DFT results

- Co1 Cu1 Ge1 (P4/nmm): DFT (r2SCAN) states at the Fermi level per eV per atom of its element (Co 3d) 0.56, states at the Fermi level per eV per atom of its element (Cu 3d) 0.093, states at the Fermi level per eV per atom of its element (Ge 4s) 0.033, states at the Fermi level per eV per atom of its element (Ge 4p) 0.19
- Ru2TiGe (P4/mmm): DFT (r2SCAN) states at the Fermi level per eV per atom of its element (Ru 4d) 0.027, states at the Fermi level per eV per atom of its element (Ti 3d) 0.051, states at the Fermi level per eV per atom of its element (Ge 4s) 0.017, states at the Fermi level per eV per atom of its element (Ge 4p) 0.014
- Fe12 Gd2 P7 (Pm): DFT (r2SCAN) states at the Fermi level per eV per atom of its element (Gd 5d) 0.25, states at the Fermi level per eV per atom of its element (Gd 4f) 0.032, states at the Fermi level per eV per atom of its element (Fe 3d) 0.66, states at the Fermi level per eV per atom of its element (P 3p) 0.11
- Ga2 Sn2 Zr5 (Cmce): DFT (r2SCAN) states at the Fermi level per eV per atom of its element (Zr 4d) 1.06, states at the Fermi level per eV per atom of its element (Ga 4s) 0.010, states at the Fermi level per eV per atom of its element (Ga 4p) 0.10, states at the Fermi level per eV per atom of its element (Sn 5s) 0.016, states at the Fermi level per eV per atom of its element (Sn 5p) 0.20